DFT results

We ran DFT (r2SCAN) on Bi₂Ba₂OSe₄ (space group No. 123) and found that its E_form is -1.25 eV atom⁻¹. When Hf₂ScN (space group No. 156) is calculated with DFT (r2SCAN), the E_form is -1.09 eV atom⁻¹. We ran DFT (r2SCAN) on Na2CoO3 (space group Cmc21) and found that its net magnetization is 0.00 Bohr magnetons per atom. We ran DFT (r2SCAN) on Fe₂KP₄ (space group No. 139) and found that its computed band-gap energy is 0.00 eV. We ran DFT (r2SCAN) on Mn2FeS3 (space group I4/mmm) and found that its volumetric mass density is 4.34 g/cm³, its energy above the convex hull of competing phases is 93 meV atom⁻¹ and its E_coh is 4.17 eV atom⁻¹. When Sn₄Fe₄TiHf₂Sc (space group No. 6) is calculated with DFT (r2SCAN), the shear elastic modulus is 56 GPa and the E-modulus is 142 GPa. We ran DFT (r2SCAN) on Y₅Si₂ (space group No. 15) and found that its volumetric mass density is 4.36 g/cm³, its energy above the convex hull of competing phases is 29 meV atom⁻¹, its E_coh is 4.85 eV atom⁻¹ and its DOS at the Fermi level is 0.53 per eV per atom. We ran DFT (r2SCAN) on Cu₂TaSrAs₃ (space group No. 17) and found that its E_form is -0.56 eV atom⁻¹. When EuCs₂O₂ (space group No. 2) is calculated with DFT (r2SCAN), the net magnetization is 1.30 Bohr magnetons per atom. When AlAsO4 (P3121) is measured, the formation enthalpy is -1431.1 kJ/mol, or -2.4721 eV/atom (298.15 K). We ran r²SCAN+rVV10 on AlAsO4 (space group Cmmm) and found that its E_form is -2.24 eV atom⁻¹. When Zr2Ge3 (space group Pmma) is calculated with DFT (r2SCAN), the atomic volume is 18.5 Å³/atom. When CuAg₃TeS (space group No. 4) is calculated with HSE06+D3, the computed minimum vertical gap between the valence and conduction bands is 1.05 eV, the computed band gap with SOC is 0.79 eV, the volumetric mass density is 8.01 g/cm³ and the energy above the convex hull of competing phases is 45 meV atom⁻¹. We ran DFT (r2SCAN) on BaSr2MoSe6 (space group P1) and found that its atomic volume is 30.1 Å³/atom. We ran DFT (r2SCAN) on the Re₈Ir₈Cu₇AgS₃₂ (001) surface (space group No. 121) (remark: may be polar) and found that its γ_surf is 0.91 J/m². We ran r²SCAN+rVV10 on Nb₄TiSe₈ (space group No. 194) and found that its shear elastic modulus is 57 GPa and its E-modulus is 136 GPa. We ran a test of r²SCAN+U's magnetic order (no splitting calculated) on V₃SnO₈ (space group No. 1) (remark: not an altermagnet) and found that its average altermagnetic spin splitting (HSE06) is 0.000 eV.